First-principles data

[optB88-vdW] ordered HfGe0.5Si0.5Te (P-4m2), +3% biaxial strain in the (001) plane: density of states within about 0.2 eV of the Fermi level = 0.204 states/eV per atom
[DFT-PBE] NiLiO2 (P4/mmm), +0.75% biaxial strain in the (110) plane: density of states within about 0.2 eV of the Fermi level = 0.716 states/eV per atom, mean Fermi velocity = 3.419 10⁵ m/s, spin polarisation near the Fermi level = -7.07 %, largest spin moment on one atom = 0.096 μB, energy relative to the unstrained cell = 0.852 meV/atom
[DFT-PBE] AlAg (C2/m), +1% biaxial strain in the (100) plane: density of states within about 0.2 eV of the Fermi level = 0.370 states/eV per atom, mean Fermi velocity = 9.398 10⁵ m/s, energy relative to the unstrained cell = 0.633 meV/atom, mean in-plane stress, positive in tension = 0.656 GPa
[SCAN] Co3Ir (Pm-3m): density of states within about 0.2 eV of the Fermi level = 0.784 states/eV per atom, mean Fermi velocity = 4.300 10⁵ m/s, spin polarisation near the Fermi level = -29.77 %, largest spin moment on one atom = 1.958 μB
[DFT-PBE] W (P63/mmc): density of states within about 0.2 eV of the Fermi level = 1.000 states/eV per atom, mean Fermi velocity = 5.101 10⁵ m/s
[PW91] ordered Ta0.5Nb0.5N (Pmma), +1% uniaxial strain along [010], other dimensions held: density of states within about 0.2 eV of the Fermi level = 0.185 states/eV per atom
[DFT-PBE] InAu2CoSb (P3m1): density of states within about 0.2 eV of the Fermi level = 0.953 states/eV per atom, spin polarisation near the Fermi level = -60.87 %, largest spin moment on one atom = 1.653 μB
[DFT (LDA)] bcc Ta: density of states within about 0.2 eV of the Fermi level = 1.263 states/eV per atom, mean Fermi velocity = 6.435 10⁵ m/s, Drude plasma energy (mean over directions) = 9.504 eV, resistivity times mean free path, ρλ (mean over directions) = 3.986 10⁻¹⁶ Ω m² [experiment: plasma energy = 6.2 eV]
[revTPSS] SnZrSe4 (Cmmm): density of states within about 0.2 eV of the Fermi level = 0.166 states/eV per atom
[DFT-PBEsol] W2VCN2 (P3m1): density of states within about 0.2 eV of the Fermi level = 0.340 states/eV per atom, Drude plasma energy (mean over directions) = 4.277 eV, Drude plasma energy (in the basal plane) = 4.437 eV, Drude plasma energy (along c) = 3.938 eV, resistivity times mean free path, ρλ (mean over directions) = 11.93 10⁻¹⁶ Ω m², resistivity times mean free path, ρλ (in the basal plane) = 11.57 10⁻¹⁶ Ω m²
[DFT-PBEsol] PbSiGe2 (P-4m2), +1% biaxial strain in the (001) plane: density of states within about 0.2 eV of the Fermi level = 0.086 states/eV per atom, energy relative to the unstrained cell = 1.402 meV/atom, mean in-plane stress, positive in tension = 0.883 GPa
[DFT-PBEsol] PdFeSi4 (R-3m), -2.25% biaxial strain in the (0001) plane, other dimensions held: density of states within about 0.2 eV of the Fermi level = 0.340 states/eV per atom, energy relative to the unstrained cell = 16.79 meV/atom, mean in-plane stress, positive in tension = -9.129 GPa
[DFT-PBEsol] CuTi (R-3m): density of states within about 0.2 eV of the Fermi level = 1.232 states/eV per atom, mean Fermi velocity = 3.235 10⁵ m/s
[DFT-PBEsol] MnRhNiGe (F-43m): density of states within about 0.2 eV of the Fermi level = 0.796 states/eV per atom, mean Fermi velocity = 3.505 10⁵ m/s, spin polarisation near the Fermi level = -32.31 %, largest spin moment on one atom = 3.351 μB
[DFT-PBE] Co3NiGeSi3 (R3), +0.75% shear strain between [11-20] and [1-100]: density of states within about 0.2 eV of the Fermi level = 0.399 states/eV per atom
[LAK] AlNbB4 (Pmmm): density of states within about 0.2 eV of the Fermi level = 0.197 states/eV per atom
[DFT-PBE] Si2CGe (R3m): density of states within about 0.2 eV of the Fermi level = 0.214 states/eV per atom
[r2SCAN+D3(BJ)] AuIn2 (Fm-3m): density of states within about 0.2 eV of the Fermi level = 0.329 states/eV per atom, mean Fermi velocity = 12.04 10⁵ m/s, shear modulus (Hill average) = 23.42 GPa, Young's modulus (Hill average) = 63.60 GPa, elastic constant C11 = 99.89 GPa, elastic constant C12 = 62.02 GPa
[DFT-PBE] SiC (P-6m2): density of states within about 0.2 eV of the Fermi level = 0.287 states/eV per atom, mean Fermi velocity = 10.90 10⁵ m/s, energy relative to the P3m1 structure = 1306 meV/atom
[rev-vdW-DF2] NbWS2Te2 (P-6m2), -2.4% biaxial strain in the (0001) plane: density of states within about 0.2 eV of the Fermi level = 0.613 states/eV per atom, energy relative to the unstrained cell = 13.87 meV/atom, mean in-plane stress, positive in tension = -4.596 GPa
[DFT-PBE] NiPdPt2Si4 (Pm), -1% uniaxial strain along [001]: density of states within about 0.2 eV of the Fermi level = 0.289 states/eV per atom, energy relative to the unstrained cell = 0.610 meV/atom, uniaxial stress, positive in tension = -1.544 GPa
[DFT-PBEsol] ZnPdMg2 (P4/mmm), +1% uniaxial strain along [001]: density of states within about 0.2 eV of the Fermi level = 0.307 states/eV per atom
[DFT-PBEsol] Co2Pt3PdSi3 (Amm2), +0.75% uniaxial strain along [100]: density of states within about 0.2 eV of the Fermi level = 0.713 states/eV per atom, spin polarisation near the Fermi level = -69.05 %, largest spin moment on one atom = 1.027 μB, energy relative to the unstrained cell = 0.159 meV/atom, uniaxial stress, positive in tension = 0.529 GPa
[DFT (LDA)] Ga3AsSb2 (P3m1), +3.6% uniaxial strain along [1-100]: density of states within about 0.2 eV of the Fermi level = 0.032 states/eV per atom, energy relative to the unstrained cell = 9.198 meV/atom, uniaxial stress, positive in tension = 3.190 GPa